DFT results

Formula & Symmetry & Method & Result & expt. \\
\hline
CsGdCoO$_{3}$ & Cmcm & r2SCAN+U & density 5.91 g/cm3; E$_{compound}$ − E$_{competing}$ phases 32 meV/atom & - \\
Sc$_{4}$PSe$_{3}$ & Cmmm & r²SCAN & density 4.64 g/cm3; E$_{compound}$ − E$_{competing}$ phases 7 meV/atom; atomization energy per atom 5.23 eV per atom; density of states at the Fermi energy 0.47 per eV per atom & - \\
zinc-blende HgSe & F$\bar{4}$3m & r2SCAN+rVV10 & density 8.00 g/cm3; E$_{compound}$ − E$_{competing}$ phases 24 meV/atom; atomization energy per atom 1.95 eV per atom; density of states at the Fermi energy 0.007 per eV per atom & density = 8.25 g/cm³ (sphalerite), cohesive energy = 344 kJ/mol (heats of formation) \\
MnIr$_{2}$ & Immm & r²SCAN & density 17.60 g/cm3; E$_{compound}$ − E$_{competing}$ phases 95 meV/atom; atomization energy per atom 6.04 eV per atom; density of states at the Fermi energy 0.85 per eV per atom & - \\
CoBe$_{8}$ & I4/mmm & r²SCAN & density 2.99 g/cm3; E$_{compound}$ − E$_{competing}$ phases 25 meV/atom; atomization energy per atom 3.98 eV per atom; density of states at the Fermi energy 0.15 per eV per atom & - \\
half-Heusler ScPtBi & - & r2SCAN+rVV10 & density 11.05 g/cm3; E$_{compound}$ − E$_{competing}$ phases -154 meV/atom; atomization energy per atom 5.34 eV per atom; density of states at the Fermi energy 0.01 per eV per atom & - \\
Li(C$_{2}$H$_{3}$N)(BF$_{4}$) & P2$_{1}$/c & r²SCAN & density 1.62 g/cm3; E$_{compound}$ − E$_{competing}$ phases 166 meV/atom; atomization energy per atom 4.79 eV per atom & - \\
GaHf$_{3}$N$_{2}$ & P6$_{3}$/mmc & r²SCAN & density 12.47 g/cm3; E$_{compound}$ − E$_{competing}$ phases 51 meV/atom; atomization energy per atom 6.73 eV per atom; density of states at the Fermi energy 0.36 per eV per atom & - \\
Ho$_{5}$GaS$_{4}$ & I4/m & r²SCAN & density 7.90 g/cm3; E$_{compound}$ − E$_{competing}$ phases -4 meV/atom; density of states at the Fermi energy 0.27 per eV per atom & - \\
La$_{3}$NiGa & Pmc2$_{1}$ & r²SCAN & density 6.67 g/cm3; E$_{compound}$ − E$_{competing}$ phases 36 meV/atom; atomization energy per atom 4.23 eV per atom; density of states at the Fermi energy 1.04 per eV per atom & - \\
Tb$_{5}$BiTe$_{5}$ & C2/m & r2SCAN+rVV10 & density 7.79 g/cm3; E$_{compound}$ − E$_{competing}$ phases 6 meV/atom; density of states at the Fermi energy 0.32 per eV per atom & - \\
TmRuZn & Imma & r²SCAN & density 10.73 g/cm3; E$_{compound}$ − E$_{competing}$ phases -6 meV/atom; density of states at the Fermi energy 0.60 per eV per atom & - \\
Ba3SrTa2O9 & P63/m & r²SCAN & density 6.73 g/cm3; E$_{compound}$ − E$_{competing}$ phases -20 meV/atom; atomization energy per atom 6.54 eV per atom & - \\
CaTi$_{3}$Bi$_{4}$ & Fmmm & r²SCAN & density 8.68 g/cm3; E$_{compound}$ − E$_{competing}$ phases -52 meV/atom; atomization energy per atom 3.62 eV per atom; density of states at the Fermi energy 0.34 per eV per atom & - \\
Bi$_{2}$Te$_{3}$ & C2/m & r2SCAN+rVV10 & density 7.67 g/cm3; E$_{compound}$ − E$_{competing}$ phases 66 meV/atom; atomization energy per atom 2.72 eV per atom & Bi2Te3 (R-3m): density = 7.73 g/cm³ (298 K), cohesive energy = 2.34 eV per atom (heats of formation) \\
CaMg$_{2}$F$_{6}$ & C2/m & r²SCAN & density 2.87 g/cm3; E$_{compound}$ − E$_{competing}$ phases 41 meV/atom; atomization energy per atom 5.13 eV per atom & - \\
Ca$_{2}$V$_{2}$O$_{7}$ & C2/m & r²SCAN & density 3.02 g/cm3; E$_{compound}$ − E$_{competing}$ phases -47 meV/atom; atomization energy per atom 6.05 eV per atom & - \\
thortveitite-type Cd$_{2}$V$_{2}$O$_{7}$ & - & r²SCAN & density 4.71 g/cm3; E$_{compound}$ − E$_{competing}$ phases -41 meV/atom; atomization energy per atom 5.02 eV per atom & - \\
Y2CuGaGe2 & P-6m2 & r²SCAN & density 6.31 g/cm3; E$_{compound}$ − E$_{competing}$ phases 54 meV/atom; atomization energy per atom 4.51 eV per atom; density of states at the Fermi energy 0.43 per eV per atom & - \\
Ir$_{3}$Ge$_{7}$ & Im$\bar{3}$m & r²SCAN & density 10.93 g/cm3; E$_{compound}$ − E$_{competing}$ phases 10 meV/atom; atomization energy per atom 5.08 eV per atom; density of states at the Fermi energy 0.07 per eV per atom & - \\
ordered CoGa$_{0.5}$Al$_{0.5}$ & P4/mmm & r²SCAN & density 7.75 g/cm3; E$_{compound}$ − E$_{competing}$ phases -1 meV/atom; atomization energy per atom 4.34 eV per atom; density of states at the Fermi energy 0.29 per eV per atom & - \\
LiSrSb & Pnma & r2SCAN+rVV10 & density 4.41 g/cm3; E$_{compound}$ − E$_{competing}$ phases -86 meV/atom; atomization energy per atom 3.26 eV per atom & - \\
Cu$_{2}$CdSnTe$_{2}$S$_{2}$ & C2 & r2SCAN+rVV10 & density 5.62 g/cm3; E$_{compound}$ − E$_{competing}$ phases 36 meV/atom; atomization energy per atom 3.39 eV per atom & - \\
Ni$_{3}$(PO$_{4}$)$_{2}$ & Cmce & r2SCAN+U & density 4.83 g/cm3; E$_{compound}$ − E$_{competing}$ phases 23 meV/atom & - \\